Simulation summary

(110)-oriented PdLa surface (Pm-3m) by PBE => work function Φ 2.7 eV
Cu6La2Ba (P6/mmm) by r²SCAN => density 6.68 g/cc, crystal binding energy relative to isolated atoms 3.82 eV/atom, electronic density of states at the Fermi level N(EF) 0.67 per eV per atom
Ta2Nd2O7Cl2 (C2/m) by HSE06 (remark: 4f levels left out) => theoretical Eg^dir 4.81 eV
hydrogen in rhodium with 10 ppm of iridium at +1 GPa and 135°C by PBE with harmonic solubility and trapping (remark: positive pressure is hydrostatic tension) => log₁₀ of the apparent Sieverts' constant KS in mol/(m³·√Pa) -2.86
(111)-oriented half-Heusler PbNiHf surface, treated as non-magnetic by r²SCAN+rVV10 => surface energy γ 2.0 J/m²
silicon (111) surface strained by +2% with hydrogen on two-thirds of its sites and bromine on the rest by r²SCAN => electron affinity χ 4.59 eV
ditantalum silicide (I4/mcm) by r²SCAN => mean atomic volume 16 Å³/atom
silicon–germanium with 10% germanium content, doped with gallium to 10^15.5 atoms/cm³ and antimony to 10^16 atoms/cm³ and annealed at 300 °C following growth at 900 °C in a hydrogen ambient of 10^−1 bar by r²SCAN => decimal logarithm of the hole number density per cubic centimetre 12.27, base-10 logarithm of the equilibrium solubility in cm⁻³ 20.24, chemical-potential supersaturation -0.797 eV
(100)-oriented rocksalt tin arsenide surface (Fm-3m) by r²SCAN => surface energy γ 0.4 J/m²
(0001)-oriented copper monosulfide surface (R-3m), different surface termination by r²SCAN => work function Φ 5.5 eV
BeMgTe2 (I-42d) by r²SCAN+rVV10 => E_f -0.7 eV/atom
zirconium triselenide (P2_1/m) by r²SCAN+rVV10 => theoretical energy gap 0.6 eV; vs observed: optical gap 1.2 eV (ZrSe3 type, optical absorption)